Simulation summary

Ba7ZnAs16S32 (space group P1, no. 1) by HSEsol => net magnetization 0.00 μB/atom
Ni2Zn3Ge (space group Fd-3m) by r²SCAN => net magnetization 0.00 μB/atom
Cu12SbO4(PO4)3 (space group P3m1) by r2SCANh => net magnetization 0.00 μB/atom
Ag2SnTe2S (space group Cc, no. 9) by r²SCAN => net magnetization 0.00 μB/atom